Simulation summary

monoclinic hafnium oxide, In–F complex (In_Hf–F_O), on the O site with 3 Hf neighbours at a mean 2.08 Å, net spin 1 μB at charge -1 and 0 μB at charge -2
functional: DD-r²SCAN
remark: one charge is never the lowest (negative U); it has rearranged away from the named sites; the host also self-traps holes; such values missed their lab check
vertical emission energy for radiative hole capture at charge state -2: 2.84 eV